Computed values

RPBE on rescaled r2SCAN geometries predicts that a free-standing (110) nanofilm (thickness 1.13 nm) of CoSi2 (Fm-3m, cubic) (6 layers of atoms, upper face decorated with ordered fluorine adatoms (5 nm⁻²), J ∥ [001], T = 300 K) (remark: not checked against measurements) has a G_ball/W (ΔEF = -0.2 eV) of 5.31 G₀/nm, a G_ball/W (ΔEF = -0.1 eV) of 4.87 G₀/nm, a G_ball/W (ΔEF = +0.1 eV) of 5.73 G₀/nm and a G_ball/W (ΔEF = +0.2 eV) of 5.42 G₀/nm.

r²SCAN gives a free-standing (100) nanofilm (thickness 1.79 nm) of Al (Fm-3m, cubic) (conduction along [001] at 300 K, 9 atomic planes thick) (remark: not checked against measurements) a Sharvin conductance per unit width of 32.1 G₀/nm, a ballistic conductance normalised to cross-sectional area of 1.39 ×10¹⁵ S/m², a bulk-normalized ballistic conductance per area of 0.939 and a fraction of bulk conductivity at the same constant scattering time of 0.904.

r²SCAN predicts that a free-standing (110) nanofilm (thickness 1.77 nm) of Cu (Fm-3m, cubic) (conduction along [001] at 300 K, 14 atomic planes thick) (remark: not checked against measurements) has a Sharvin conductance per unit width of 22.1 G₀/nm, a ballistic conductance normalised to cross-sectional area of 0.969 ×10¹⁵ S/m², a bulk-normalized ballistic conductance per area of 0.875 and a fraction of bulk conductivity at the same constant scattering time of 0.789.

PBEsol + non-self-consistent spin-orbit coupling on rescaled r2SCAN geometries gives a free-standing (11-20) nanofilm (thickness 0.65 nm) of MoP (P-6m2, hexagonal) (conduction along [1-100] at 300 K, 4 atomic planes thick) (remark: not checked against measurements) a G_ball/W (ΔEF = -0.2 eV) of 4.77 G₀/nm, a G_ball/W (ΔEF = -0.1 eV) of 3.61 G₀/nm, a G_ball/W (ΔEF = +0.1 eV) of 3.11 G₀/nm and a G_ball/W (ΔEF = +0.2 eV) of 3.81 G₀/nm.

RPBE on rescaled r2SCAN geometries gives a free-standing 0.61 nm thick (110) film of NiAl (Pm-3m) (3 atomic layers, with 8.6 N atoms/nm² adsorbed in an ordered layer on the top face, 300 K, current along [001]) (remark: not checked against measurements) a G_ball/W (ΔEF = -0.2 eV) of 5.06 G₀/nm, a G_ball/W (ΔEF = -0.1 eV) of 4.52 G₀/nm, a G_ball/W (ΔEF = +0.1 eV) of 6.36 G₀/nm and a G_ball/W (ΔEF = +0.2 eV) of 6.21 G₀/nm.

PBEsol + non-self-consistent spin-orbit coupling on rescaled r2SCAN geometries predicts that a free-standing 0.95 nm thick (100) film of Rh (Fm-3m) (5 atomic layers, 300 K, current along [001]) (remark: not checked against measurements) has a Sharvin conductance per unit width of 21.6 G₀/nm, a ballistic conductance normalised to cross-sectional area of 1.77 ×10¹⁵ S/m², a bulk-normalized ballistic conductance per area of 0.756 and a fraction of bulk conductivity at the same constant scattering time of 0.541.

r²SCAN predicts that a free-standing (100) nanofilm (thickness 0.45 nm) of RhAl (Pm-3m, cubic) (3 atomic planes, both outermost planes Al, [010] transport at 300 K) (remark: not checked against measurements; the relaxation wasn't fully converged; magnetic here, unlike the bulk, perhaps spuriously; functionals differ widely on its moments) has a Sharvin conductance per unit width of 5.56 G₀/nm, a ballistic conductance normalised to cross-sectional area of 0.964 ×10¹⁵ S/m², a bulk-normalized ballistic conductance per area of 2.06, a fraction of bulk conductivity at the same constant scattering time of 1.91 and a relative contribution of the majority spin channel to the total ballistic conductance of 71 %.

PBEsol + non-self-consistent spin-orbit coupling on rescaled r2SCAN geometries predicts that a free-standing (100) nanofilm (thickness 0.93 nm) of Mo3Al (Pm-3n, cubic) (7 atomic layers thick, Al/Mo-terminated on both sides, at 300 K, current parallel to the better-conducting in-plane <100> axis) (remark: not checked against measurements) has a Sharvin conductance per unit width of 7.35 G₀/nm, a ballistic conductance normalised to cross-sectional area of 0.617 ×10¹⁵ S/m², a bulk-normalized ballistic conductance per area of 1.11 and a fraction of bulk conductivity at the same constant scattering time of 0.836.

PBEsol on rescaled r2SCAN geometries gives a free-standing (0001) nanofilm (thickness 1.07 nm) of Ru (P6_3/mmc, hexagonal) (5 layers of atoms, upper face decorated with ordered oxygen adatoms (7.9 nm⁻²), J ∥ [1-100], T = 300 K) (remark: not checked against measurements) a Sharvin conductance per unit width of 18.7 G₀/nm, a ballistic conductance normalised to cross-sectional area of 1.37 ×10¹⁵ S/m², a bulk-normalized ballistic conductance per area of 0.963, a fraction of bulk conductivity at the same constant scattering time of 0.673 and a ballistic conductance relative to the clean film along the same crystal direction of 0.766.

RPBE on rescaled r2SCAN geometries gives a free-standing (10-10) nanofilm (thickness 1.77 nm) of WC (P-6m2, hexagonal) (thickness: 14 atomic layers, surfaces: nonequivalent, top termination: C, temperature: 300 K, current direction: [0001]) (remark: not checked against measurements; functionals differ widely on its moments) a G_ball/W (ΔEF = -0.2 eV) of 11.9 G₀/nm, a G_ball/W (ΔEF = -0.1 eV) of 12.1 G₀/nm, a G_ball/W (ΔEF = +0.1 eV) of 11.7 G₀/nm and a G_ball/W (ΔEF = +0.2 eV) of 11.3 G₀/nm.

RPBE on rescaled r2SCAN geometries gives a free-standing 1.9 nm thick (110) film of RuAl (Pm-3m) (9 atomic layers, with 7.9 F atoms/nm² adsorbed in an ordered layer on the top face, 300 K, current along [1-10]) (remark: not checked against measurements) a Sharvin conductance per unit width of 20.2 G₀/nm, a ballistic conductance normalised to cross-sectional area of 0.814 ×10¹⁵ S/m², a bulk-normalized ballistic conductance per area of 0.613 and a fraction of bulk conductivity at the same constant scattering time of 0.451.

PBEsol + non-self-consistent spin-orbit coupling on rescaled r2SCAN geometries predicts that a free-standing (100) nanofilm (thickness 1.75 nm) of W (Im-3m, cubic) (conduction along [001] at 300 K, 11 atomic planes thick) (remark: not checked against measurements) has a Sharvin conductance per unit width of 11.9 G₀/nm, a ballistic conductance normalised to cross-sectional area of 0.532 ×10¹⁵ S/m², a bulk-normalized ballistic conductance per area of 0.598 and a fraction of bulk conductivity at the same constant scattering time of 0.313.

RPBE on rescaled r2SCAN geometries gives a free-standing (110) nanofilm (thickness 1.24 nm) of RuSi (Pm-3m, cubic) (conduction along [001] at 300 K, 6 atomic planes thick) (remark: not checked against measurements) a Sharvin conductance per unit width of 11.7 G₀/nm, a ballistic conductance normalised to cross-sectional area of 0.725 ×10¹⁵ S/m², a bulk-normalized ballistic conductance per area of 1.63 and a fraction of bulk conductivity at the same constant scattering time of 1.17.

PBEsol on rescaled r2SCAN geometries gives a free-standing (100) nanofilm (thickness 1.72 nm) of TaAs (I4_1md, tetragonal) (conduction along [001] at 300 K, 10 atomic planes thick) (remark: not checked against measurements) a Sharvin conductance per unit width of 1.65 G₀/nm, a ballistic conductance normalised to cross-sectional area of 0.0746 ×10¹⁵ S/m², a bulk-normalized ballistic conductance per area of 3.91 and a fraction of bulk conductivity at the same constant scattering time of 1.75.

PBEsol on rescaled r2SCAN geometries gives a free-standing (001) nanofilm (thickness 0.78 nm) of WSi2 (I4/mmm, tetragonal) (6-atomic-layer slab, both surfaces Si-terminated, unrelaxed spacing of 1.29 Å to the subsurface W layer, T = 300 K, transport along [110]) (remark: not checked against measurements) a Sharvin conductance per unit width of 6.67 G₀/nm, a ballistic conductance normalised to cross-sectional area of 0.663 ×10¹⁵ S/m², a bulk-normalized ballistic conductance per area of 4.82 and a fraction of bulk conductivity at the same constant scattering time of 3.01.

RPBE on rescaled PBEsol geometries gives a free-standing (100) nanofilm (thickness 1.27 nm) of CoAl (Pm-3m, cubic) (9 atomic planes, both outermost planes Al, [010] transport at 300 K) (remark: not checked against measurements) a G_ball/W (ΔEF = -0.2 eV) of 9.93 G₀/nm, a G_ball/W (ΔEF = -0.1 eV) of 9.66 G₀/nm, a G_ball/W (ΔEF = +0.1 eV) of 10.9 G₀/nm and a G_ball/W (ΔEF = +0.2 eV) of 13.1 G₀/nm.

r²SCAN predicts that a free-standing 1.16 nm thick (100) film of TaP (I41md) (7 atomic layers, 300 K, current along [010]) (remark: not checked against measurements; magnetic here, unlike the bulk, perhaps spuriously) has a Sharvin conductance per unit width of 3.36 G₀/nm, a ballistic conductance normalised to cross-sectional area of 0.224 ×10¹⁵ S/m², a bulk-normalized ballistic conductance per area of 4.39, a fraction of bulk conductivity at the same constant scattering time of 2.79 and a relative contribution of the majority spin channel to the total ballistic conductance of 50 %.

RPBE on rescaled r2SCAN geometries predicts that a free-standing (0001) nanofilm (thickness 0.44 nm) of NbSi2 (P6_222, hexagonal) (conduction along [10-10] at 300 K, 2 atomic planes thick) (remark: not checked against measurements) has a Sharvin conductance per unit width of 4.51 G₀/nm, a ballistic conductance normalised to cross-sectional area of 0.789 ×10¹⁵ S/m², a bulk-normalized ballistic conductance per area of 2.31 and a fraction of bulk conductivity at the same constant scattering time of 3.15.

r²SCAN predicts that a free-standing (100) nanofilm (thickness 0.77 nm) of NiSi (Pnma, orthorhombic) (12 atomic layers thick, terminated on each side by Si 0.87 Å above the next Ni plane before relaxation, ordered top-side H adsorption at 5.4×10¹⁴ atoms/cm², [010] transport at 300 K) (remark: not checked against measurements) has a G_ball/W (ΔEF = -0.2 eV) of 6.53 G₀/nm, a G_ball/W (ΔEF = -0.1 eV) of 6.39 G₀/nm, a G_ball/W (ΔEF = +0.1 eV) of 5.26 G₀/nm and a G_ball/W (ΔEF = +0.2 eV) of 4.00 G₀/nm.

r²SCAN gives a free-standing (001) nanofilm (thickness 0.63 nm) of IrSi (Pnma, orthorhombic) (8-atomic-layer slab, both surfaces Si-terminated, unrelaxed spacing of 0.89 Å to the subsurface Ir layer, T = 300 K, transport along [010]) (remark: not checked against measurements) a G_ball/W (ΔEF = -0.2 eV) of 5.49 G₀/nm, a G_ball/W (ΔEF = -0.1 eV) of 3.68 G₀/nm, a G_ball/W (ΔEF = +0.1 eV) of 4.80 G₀/nm and a G_ball/W (ΔEF = +0.2 eV) of 5.58 G₀/nm.

r²SCAN predicts that a free-standing (100) nanofilm (thickness 0.61 nm) of Al3Sc (Pm-3m, cubic) (3 atomic planes, both outermost planes Al, [011] transport at 300 K) (remark: not checked against measurements) has a G_ball/W (ΔEF = -0.2 eV) of 8.08 G₀/nm, a G_ball/W (ΔEF = -0.1 eV) of 7.11 G₀/nm, a G_ball/W (ΔEF = +0.1 eV) of 4.17 G₀/nm and a G_ball/W (ΔEF = +0.2 eV) of 4.00 G₀/nm.

r²SCAN gives a free-standing 0.41 nm thick (110) film of Ir (Fm-3m) (3 atomic layers, 300 K, current along [1-10]) (remark: not checked against measurements) a Sharvin conductance per unit width of 8.67 G₀/nm, a ballistic conductance normalised to cross-sectional area of 1.64 ×10¹⁵ S/m², a bulk-normalized ballistic conductance per area of 0.820 and a fraction of bulk conductivity at the same constant scattering time of 0.651.

PBEsol + non-self-consistent spin-orbit coupling on rescaled r2SCAN geometries predicts that a free-standing 0.47 nm thick (110) film of Ta (Im-3m) (2 atomic layers, 300 K, current along [001]) (remark: not checked against measurements) has a G_ball/W (ΔEF = -0.2 eV) of 13.3 G₀/nm, a G_ball/W (ΔEF = -0.1 eV) of 13.8 G₀/nm, a G_ball/W (ΔEF = +0.1 eV) of 12.4 G₀/nm and a G_ball/W (ΔEF = +0.2 eV) of 10.9 G₀/nm.

RPBE on rescaled r2SCAN geometries gives a free-standing (111) nanofilm (thickness 1.72 nm) of ZrN (Fm-3m, cubic) (13 atomic planes, both outermost planes Zr, [1-21] transport at 300 K) (remark: not checked against measurements; functionals differ widely on its moments) a Sharvin conductance per unit width of 13.7 G₀/nm, a ballistic conductance normalised to cross-sectional area of 0.612 ×10¹⁵ S/m², a bulk-normalized ballistic conductance per area of 0.547, a fraction of bulk conductivity at the same constant scattering time of 0.274 and a relative contribution of the majority spin channel to the total ballistic conductance of 45 %.

RPBE on rescaled r2SCAN geometries predicts that a free-standing (100) nanofilm (thickness 0.43 nm) of Mo2N (I4_1/amd, tetragonal) (conduction along [001] at 300 K, 2 atomic planes thick) (remark: not checked against measurements) has a Sharvin conductance per unit width of 5.27 G₀/nm, a ballistic conductance normalised to cross-sectional area of 0.952 ×10¹⁵ S/m², a bulk-normalized ballistic conductance per area of 1.10 and a fraction of bulk conductivity at the same constant scattering time of 0.821.

PBEsol on rescaled r2SCAN geometries gives a free-standing (101) nanofilm (thickness 3 nm) of CuAl2 (I4/mcm, tetragonal) (48-atomic-layer slab, both surfaces Al-terminated, unrelaxed spacing of 0.34 Å to the subsurface Cu layer, T = 300 K, transport along [1-1-1]) (remark: not checked against measurements) a G_ball/W (ΔEF = -0.2 eV) of 23.2 G₀/nm, a G_ball/W (ΔEF = -0.1 eV) of 23.3 G₀/nm, a G_ball/W (ΔEF = +0.1 eV) of 21.9 G₀/nm and a G_ball/W (ΔEF = +0.2 eV) of 22.9 G₀/nm.

PBEsol on rescaled r2SCAN geometries gives a free-standing (110) nanofilm (thickness 1.78 nm) of Mo (Im-3m, cubic) (8 layers of atoms, upper face decorated with ordered hydrogen adatoms (7.1 nm⁻²), J ∥ [001], T = 300 K) (remark: not checked against measurements) a Sharvin conductance per unit width of 27.8 G₀/nm, a ballistic conductance normalised to cross-sectional area of 1.22 ×10¹⁵ S/m², a bulk-normalized ballistic conductance per area of 0.928, a fraction of bulk conductivity at the same constant scattering time of 0.720 and a ballistic conductance relative to the clean film along the same crystal direction of 0.863.

PBEsol on rescaled r2SCAN geometries gives a free-standing (111) nanofilm (thickness 0.61 nm) of TiN (Fm-3m, cubic) (5 atomic planes, both outermost planes Ti, [10-1] transport at 300 K) (remark: not checked against measurements) a G_ball/W (ΔEF = -0.2 eV) of 7.00 G₀/nm, a G_ball/W (ΔEF = -0.1 eV) of 6.32 G₀/nm, a G_ball/W (ΔEF = +0.1 eV) of 5.18 G₀/nm and a G_ball/W (ΔEF = +0.2 eV) of 5.70 G₀/nm.

PBEsol on rescaled r2SCAN geometries predicts that a free-standing (100) nanofilm (thickness 0.62 nm) of Ag (Fm-3m, cubic) (conduction along [011] at 300 K, 3 atomic planes thick) (remark: not checked against measurements) has a G_ball/W (ΔEF = -0.2 eV) of 7.00 G₀/nm, a G_ball/W (ΔEF = -0.1 eV) of 7.23 G₀/nm, a G_ball/W (ΔEF = +0.1 eV) of 7.85 G₀/nm and a G_ball/W (ΔEF = +0.2 eV) of 8.05 G₀/nm.

RPBE on rescaled r2SCAN geometries predicts that a free-standing (001) nanofilm (thickness 0.39 nm) of MoSi2 (I4/mmm, tetragonal) (3-atomic-layer slab, both surfaces Si-terminated, unrelaxed spacing of 1.29 Å to the subsurface Mo layer, T = 300 K, transport along [010]) (remark: not checked against measurements; the relaxation wasn't fully converged; functionals differ widely on its moments) has a Sharvin conductance per unit width of 8.05 G₀/nm, a ballistic conductance normalised to cross-sectional area of 1.58 ×10¹⁵ S/m², a bulk-normalized ballistic conductance per area of 14.2, a fraction of bulk conductivity at the same constant scattering time of 11.9 and a relative contribution of the majority spin channel to the total ballistic conductance of 51 %.

PBEsol gives a free-standing (111) nanofilm (thickness 1.81 nm) of Pt (Fm-3m, cubic) (conduction along [1-21] at 300 K, 8 atomic planes thick) (remark: not checked against measurements) a Sharvin conductance per unit width of 42.3 G₀/nm, a ballistic conductance normalised to cross-sectional area of 1.81 ×10¹⁵ S/m², a bulk-normalized ballistic conductance per area of 0.837 and a fraction of bulk conductivity at the same constant scattering time of 0.699.

r²SCAN predicts that a free-standing (10-10) nanofilm (thickness 0.76 nm) of TaN (P-6m2, hexagonal) (thickness: 6 atomic layers, surfaces: nonequivalent, top termination: Ta, temperature: 300 K, current direction: [1-210]) (remark: not checked against measurements) has a Sharvin conductance per unit width of 6.23 G₀/nm, a ballistic conductance normalised to cross-sectional area of 0.632 ×10¹⁵ S/m², a bulk-normalized ballistic conductance per area of 17.7 and a fraction of bulk conductivity at the same constant scattering time of 19.5.